Crystal  Space group  Method  Result
Nb4Rh5Ir  P-1  r2SCAN  unscreened plasma energy of the conduction electrons 3.79 eV; lowest principal unscreened plasma frequency 3.39 eV; lowest plasmon energy 10.08 eV; αs (opaque sample) 35 %; daylight transmission at 10 nm thickness 13 %; spectral width of the indefinite-permittivity range 0.00 eV
Bi2AsS  R-3m, No. 166  r2SCAN+rVV10  average QTAIM atomic volume of Bi 25.7 Å3; average QTAIM atomic volume of As 26.1 Å3; average QTAIM atomic volume of S 25.6 Å3
LaPt4Ge12  Im-3  r2SCAN  CIE L* 75; CIELAB a* 0.00; b* -5; colour coordinate C* (CIELAB) 5
Sc8Te  P-62m, No. 189  r2SCAN  intensity reflection coefficient at 450 nm 49 %; intensity reflection coefficient at 550 nm 55 %; intensity reflection coefficient at 633 nm 56 %; intensity reflection coefficient at 650 nm 56 %
Sr3Si2As4  C2/c, No. 15  r2SCAN+rVV10  elastic constant C44 24.2 GPa; elastic constant C55 25.3 GPa; elastic constant C66 50.0 GPa; elastic constant C15 2.0 GPa; elastic constant C25 -2.9 GPa; elastic constant C35 4.5 GPa
Rb2KNpF6  P21/c  r2SCAN  dNN(Np–F) 2.31 Å; dNN(K–F) 2.60 Å; dNN(Rb–F) 2.80 Å
Ba4RhAsBr2  P2/m, No. 10  r2SCAN+rVV10  m*h,b 1.3 m0; m* of holes at 19° from the a-axis 4.8 m0; hole eff. mass (19° from ab-plane normal) 9.1 m0
Sr3ZnSi2  P2_1/c, No. 14  r2SCAN  me* along b 1.2 m0; effective electron mass at 8° to the a direction 2.0 m0; electron effective mass at 8° from the normal to the ab plane 4.9 m0
ordered Hf0.5Ti1.5Cu  P4mm, No. 99  r2SCAN  unscreened plasma energy of the conduction electrons 3.20 eV; lowest principal unscreened plasma frequency 2.48 eV; lowest plasmon energy 15.44 eV; αs (opaque sample) 40 %; daylight transmission at 10 nm thickness 16 %; spectral width of the indefinite-permittivity range 0.00 eV
Rb3Sc2Cl9  R-3c  r2SCAN+rVV10 shifted to the HSE06 gap  long-wavelength refractive index 1.74; electronic dielectric constant 3.02; index of refraction at 589 nm 1.77; birefringence in the long-wavelength limit 0.021; Δn at 589 nm 0.023; Abbe coefficient 35
La3Cu2Sn3  Cmcm, No. 63  r2SCAN  average QTAIM atomic volume of La 25.5 Å3; average QTAIM atomic volume of Cu 19.1 Å3; average QTAIM atomic volume of Sn 31.1 Å3
ordered AuIn0.5Ga0.5O3  C2/c, No. 15  r2SCAN  elastic constant C44 39.5 GPa; elastic constant C55 66.6 GPa; elastic constant C66 80.4 GPa; elastic constant C15 79.7 GPa; elastic constant C25 2.2 GPa; elastic constant C35 6.1 GPa